First-principles data

Formula & Space group & Theory & Result \\
\hline
KEr(SO$_{4}$)$_{2}$ & P2$_{1}$/c & DFT-r2SCAN & K 3p orbital occupancy per atom 6.0; occupied K 3p band centre relative to the VBM -10.83 eV; Er 5d orbital occupancy per atom 1.2; occupied Er 5d band centre relative to the VBM -4.26 eV; S 3p orbital occupancy per atom 1.2; occupied S 3p band centre relative to the VBM -6.12 eV \\
Sr$_{3}$Ni$_{4}$Al$_{2}$ & C2/m & DFT-r2SCAN & Ni 3d orbital occupancy per atom 9.0; centroid of the occupied Ni 3d PDOS (E$_{F}$ = 0) -1.61 eV; Al 3p orbital occupancy per atom 2.8; centroid of the occupied Al 3p PDOS (E$_{F}$ = 0) -2.50 eV \\
Ba4Y2Cu7O15 & Cmmm & DFT-r2SCAN & O 2p orbital occupancy per atom 5.1; centroid of the occupied O 2p PDOS (E$_{F}$ = 0) -2.95 eV \\
K$_{2}$NaZnB$_{5}$O$_{10}$ & C2/c & DFT-r2SCAN & O 2p orbital occupancy per atom 5.0; occupied O 2p band centre relative to the VBM -2.87 eV \\